DFT results

At the r2SCAN on r2SCAN+rVV10 geometries level, a free-standing α-Al<sub>2</sub>O<sub>3</sub>(0001) slab (corundum, R-3c) with 7 cation layers (indexing cell 4.8 × 4.8 × 13.0 Å, 2×2 surface supercell, bare faces, 2 Ca-for-Al and 1 O vacancy per 78 Å² cell, dopants in the second cation layer from the surface) (remark: not checked against measurements) shows a solution energy (taking up rock-salt CaO and giving off corundum) of 1.406 eV per Ca and a change in vacuum-level discontinuity on dopant incorporation (surface near the dopants minus remote surface) of -0.27 eV.
According to r2SCAN on r2SCAN+rVV10 geometries, a freestanding (100)-oriented ZrO<sub>2</sub> thin film 6 cation layers thick, cut from the ferroelectric orthorhombic Pca2_1 phase (polar axis: c, supercell: 1×2 (51 Å²), surfaces: bare, defects per supercell: 1 Ca_Zr + 1 V_O, dopant position: outermost cation layer) (remark: not checked against measurements; the doped film is only metastable) has a Ca solution energy with rock-salt CaO as the Ca source and monoclinic ZrO<sub>2</sub> as the sink of -0.039 eV per Ca and a change in vacuum-level discontinuity on dopant incorporation (surface near the dopants minus remote surface) of -0.70 eV.
At the LDA on r2SCAN+rVV10 geometries level, a substrate-free TiO<sub>2</sub> film (tetragonal rutile, P42/mnm) with (110) orientation and 6 layers of cations ((2×1) surface supercell, unpassivated, 1 Ca_Ti + 1 V_O per 38 Å², dopants in the top cation layer) (remark: not checked against measurements) shows a solution energy (taking up rock-salt CaO and giving off rutile TiO2) of 0.040 eV per Ca and a change in vacuum-level discontinuity on dopant incorporation (surface near the dopants minus remote surface) of -0.95 eV.
At the LDA on r2SCAN+rVV10 geometries level, a slab model of the monoclinic Hf<sub>0.5</sub>Zr<sub>0.5</sub>O<sub>2</sub> (-111) surface (P21/c, free-standing, 6 cation layers) (Hf and Zr in alternate planes, bare, doped with 1 Ca for Hf and 1 O vacancy per 44 Å² cell, dopants in the middle layers) (remark: not checked against measurements) shows a Ca solution energy with rock-salt CaO as the Ca source and monoclinic HfO<sub>2</sub> as the sink of 1.529 eV per Ca and an absolute change on doping in the vacuum-level difference between the two faces of 0.11 eV.
According to r2SCAN on r2SCAN+rVV10 geometries, a freestanding ZnO thin film with (0001) orientation and 7 cation layers derived from the wurtzite structure (P63mc) (2×2 cell (36 Å²), OH⁻ on the +P face and H⁺ on the −P face, 2 each, 1 Ca-for-Zn substitution(s) in the outermost cation layer at the +P surface) (remark: not checked against measurements) has a solution energy (taking up rock-salt CaO and giving off wurtzite ZnO) of -0.474 eV per Ca.